{"formula": "Mo3SnS7Te", "sg": "P3m1", "xc": "r²SCAN+rVV10", "formation energy [eV per atom]": -0.7}
{"formula": "Ga3Bi3Te4Se2", "sg": "P-1", "xc": "LDA", "remark": "doubtful: it includes the strain energy of another functional's geometry", "formation energy [eV per atom]": -0.2}
{"formula": "LaGaAl3", "sg": "I4mm", "xc": "LDA", "formation energy [eV per atom]": -0.5}
{"formula": "VMo2SiC4", "sg": "P3m1", "xc": "LDA+SOC", "remark": "doubtful: it includes the strain energy of another functional's geometry", "formation energy [eV per atom]": 0.3}
{"formula": "Ba2MgMoO6", "sg": "Fm-3m", "xc": "r2SCAN", "formation energy [eV per atom]": -2.9}
{"formula": "Cd2Hg2SSeTe2", "sg": "Amm2", "xc": "HSE06", "formation energy [eV per atom]": -0.4}
{"formula": "Cu4GaAl3", "sg": "P4/mmm", "xc": "MS1", "formation energy [eV per atom]": -0.2}
{"formula": "HfCo2In", "sg": "Fm-3m", "xc": "OFR2", "formation energy [eV per atom]": -0.3}
{"formula": "AuCuInGaTeSe3", "sg": "P1", "xc": "r2SCAN", "formation energy [eV per atom]": -0.4}
{"formula": "NbCr2Si", "sg": "Ama2", "xc": "MS-PBEl", "remark": "doubtful: it includes the strain energy of another functional's geometry", "formation energy [eV per atom]": -0.1}
{"formula": "Hf2ZnGa3", "sg": "R-3m", "xc": "r2SCAN", "formation energy [eV per atom]": -0.4}
{"formula": "Cd2Zn3S4Se", "sg": "R3m", "xc": "BLYP+D3(BJ)", "remark": "doubtful: it includes the strain energy of another functional's geometry", "formation energy [eV per atom]": -0.8}
{"formula": "LaZr3N4", "sg": "Pm-3m", "xc": "HSE06", "remark": "doubtful: it includes the strain energy of another functional's geometry", "formation energy [eV per atom]": -1.5}
{"formula": "W5AlN6", "sg": "P3m1", "xc": "rMS-RPBEl", "formation energy [eV per atom]": 0.0}
{"formula": "TaSnS3Se", "sg": "P3m1", "xc": "LDA", "formation energy [eV per atom]": -0.6}
{"formula": "Mg2HgSSe2", "sg": "P3m1", "xc": "r2SCAN", "formation energy [eV per atom]": -1.1}
{"formula": "TlZrS2Cl", "sg": "P2_1/m", "xc": "PET-OMat-S (machine-learned potential)", "formation energy [eV per atom]": -1.4}
{"formula": "GaAlS3", "sg": "R32", "xc": "r2SCAN", "formation energy [eV per atom]": -0.9}
{"formula": "Ge2SO3", "sg": "P2_1", "xc": "LDA", "formation energy [eV per atom]": -1.5}
{"formula": "TiPdGe", "sg": "P-62m", "xc": "HSE06", "formation energy [eV per atom]": -0.8}
{"formula": "Mg2TaN3", "sg": "C2/c", "xc": "HSE06", "formation energy [eV per atom]": -1.2}
{"formula": "LaCu2BiO2S2", "sg": "P4mm", "xc": "PBEsol", "formation energy [eV per atom]": -1.4}
{"formula": "SrPtGa", "sg": "P-6m2", "xc": "HSE06", "remark": "doubtful: it includes the strain energy of another functional's geometry", "formation energy [eV per atom]": -0.9}
{"formula": "NaBrF4", "sg": "I-4", "xc": "LDA", "remark": "doubtful: it includes the strain energy of another functional's geometry", "formation energy [eV per atom]": -1.8}
{"formula": "Li3POSe3", "sg": "Cm", "xc": "MACE-MPA-0 (machine-learned potential)", "formation energy [eV per atom]": -1.2}
{"formula": "NiCu2Ag", "sg": "P2/m", "xc": "r2SCAN", "remark": "doubtful", "formation energy [eV per atom]": 0.2}
{"formula": "Cs2ThCl4Br2", "sg": "C2/m", "xc": "r²SCAN+D3(BJ)+SOC", "formation energy [eV per atom]": -2.5}
{"formula": "In2Al2PN3", "sg": "P3m1", "xc": "r2SCAN", "formation energy [eV per atom]": -0.5}
{"formula": "LaAuZnAs2", "sg": "P3m1", "xc": "r²SCAN+D3(BJ)-ATM", "formation energy [eV per atom]": -0.8}
{"formula": "BaZn2PtAu", "sg": "I4mm", "xc": "HSE06", "formation energy [eV per atom]": -0.6}
{"formula": "In3Al2P2As3", "sg": "R3m", "xc": "MACE-MPA-0 (machine-learned potential)", "formation energy [eV per atom]": -0.3}
{"formula": "ScBi3Se6", "sg": "R3m", "xc": "r²SCAN+D3(BJ)", "formation energy [eV per atom]": -0.8}